Simulation summary

β-N4Si3 in P6_3/m, no. 176, substitutional Se impurity at the N site (Se_N), N sublattice position coordinated by 3 Si atoms, mean separation 1.74 Å, total spin magnetization 0 μB (charge state -1), 1 μB (charge state -2), metastable state of the -1 defect
functional: r²SCAN
remark: it has rearranged away from the named sites; one charge is never the lowest (negative U)
mass-weighted displacement ΔQ between charge states -1 and -2: 4.36 amu^½ Å
largest atomic displacement between the -1 and -2 charge states: 0.41 Å

hexagonal GaN, interstitial W (W_i), net magnetization 0 μB (q = +4), 1 μB (q = +3), metastable geometry for q = +3
functional: HISS
mass-weighted displacement ΔQ between charge states +4 and +3: 3.39 amu^½ Å
largest atomic displacement between the +4 and +3 charge states: 0.17 Å

monoclinic O2Zr in P2_1/c, no. 14, substitutional W impurity at the Zr site (W_Zr), overall spin moment 0 μB when the defect charge is +2, 1 μB when it is +1
functional: HISS
mass-weighted displacement ΔQ between charge states +2 and +1: 1.42 amu^½ Å
largest atomic displacement between the +2 and +1 charge states: 0.13 Å

interstitial H defect in the near-interface region of an amorphous HfO2/monolayer MoS2 stack, z = 5.4 Å into a-HfO2 (z = 0 at interface 2), nearest bonded atoms 1 O at q = +1 and 3 Hf at q = -1
functional: HSE06+D3(BJ)
remark: one site in one model; one charge is only metastable; this method missed its lab check; includes rebonding
mass-weighted displacement ΔQ between charge states +1 and -1: 10.5 amu^½ Å